First-principles data

| compound | space group | case | theory | remark | result |
|---|---|---|---|---|---|
| Ag2LuLaO6 | R32, No. 155 | - | SevenNet-l3i5 (machine-learned potential) | - | lowest ω_opt(Γ) (< 0 if imaginary) -154.6 cm^-1 |
| Au6NiBi | P4/mmm | - | DFT (PBEsol) | - | lowest ω_opt(Γ) (< 0 if imaginary) 26.80 cm^-1 |
| Tl2PdF3Br | Amm2 | - | DFT (PBEsol) | - | lowest ω_opt(Γ) (< 0 if imaginary) 25.12 cm^-1 |
| Zn6BeSe7 | R3m, No. 160 | - | DFT (PBEsol) | - | lowest ω_opt(Γ) (< 0 if imaginary) 30.04 cm^-1; ε_∞ (isotropic average) 7.195; orientationally averaged refractive index in the long-wavelength limit 2.682 |
| RbAlHf2O6 | P4/mmm | - | MACE-MPA-0 (machine-learned potential) | - | lowest ω_opt(Γ) (< 0 if imaginary) 71.75 cm^-1 |
| Al2V2FeMn3 | Fmmm, No. 69 | - | DFT (PBEsol) | doubtful | lowest ω_opt(Γ) (< 0 if imaginary) 175.0 cm^-1 |
| C14H22Cl2Cu2N4O2 | P-1, No. 2 | at 2 GPa | rVV10 | - | lowest ω_opt(Γ) (< 0 if imaginary) 38.06 cm^-1 |
| Cs2TeO4 | I4/mmm, No. 139 | - | DFT (r2SCAN) | - | lowest ω_opt(Γ) (< 0 if imaginary) 79.02 cm^-1 |
| CuIr3Ti2Si4 | P-4m2, No. 115 | - | DFT (PBEsol) | - | lowest ω_opt(Γ) (< 0 if imaginary) 54.10 cm^-1 |
| Si2H2Cl4 | P21/c, No. 14 | at 2 GPa | SevenNet-0+D3(BJ) (machine-learned potential) | - | lowest ω_opt(Γ) (< 0 if imaginary) 32.79 cm^-1 |
| Ti2N2BrI | Pmm2 | - | rev-vdW-DF2 | - | lowest ω_opt(Γ) (< 0 if imaginary) 58.34 cm^-1 |
| PbGe11Si2 | R3m | - | PET-OMat-S (machine-learned potential) | - | lowest ω_opt(Γ) (< 0 if imaginary) 25.57 cm^-1 |
| Ti2GeN | R-3m, No. 166 | - | DFT (PBEsol) | - | lowest ω_opt(Γ) (< 0 if imaginary) 123.0 cm^-1 |
| Zn2CdMg3S6 | Cm, No. 8 | - | PET-OMAD-S (machine-learned potential) | - | lowest ω_opt(Γ) (< 0 if imaginary) 50.62 cm^-1 |
| C10H24Cu2N4O8 | P-1, No. 2 | at 8 GPa | rVV10 | not the ground state; doubtful | lowest ω_opt(Γ) (< 0 if imaginary) 92.34 cm^-1 |
| NiRuCo4 | P-6m2, No. 187 | - | MACE-MPA-0 (machine-learned potential) | - | lowest ω_opt(Γ) (< 0 if imaginary) 75.19 cm^-1 |
| CuMo4Ti5 | P4/mmm, No. 123 | - | EAM (force field) | - | lowest ω_opt(Γ) (< 0 if imaginary) 70.95 cm^-1 |
| ordered Nb2Al0.5Ga0.5 | Cmmm, No. 65 | - | PET-OMat-S (machine-learned potential) | - | lowest ω_opt(Γ) (< 0 if imaginary) 90.93 cm^-1 |
| Pb3SeTe2 | I4/mmm, No. 139 | - | DFT (PBEsol) | - | lowest ω_opt(Γ) (< 0 if imaginary) -29.27 cm^-1 |
| Nb4CoNi3Ge4 | I-42m | - | PET-OMat-S (machine-learned potential) | - | lowest ω_opt(Γ) (< 0 if imaginary) 109.0 cm^-1 |
| BiCo2SbO6 | R-3, No. 148 | - | PET-OMat-S (machine-learned potential) | - | lowest ω_opt(Γ) (< 0 if imaginary) 91.00 cm^-1 |
| PaAsTe | P4/nmm | - | SevenNet-l3i5 (machine-learned potential) | - | lowest ω_opt(Γ) (< 0 if imaginary) 46.60 cm^-1 |
| ZrB12 | Fm-3m, No. 225 | - | hybrid DFT (HSE06) | - | lowest ω_opt(Γ) (< 0 if imaginary) 195.2 cm^-1 |
| alpha-cristobalite SiO2 | P41212, No. 92 | - | rev-vdW-DF2 | - | lowest ω_opt(Γ) (< 0 if imaginary) 74.34 cm^-1 |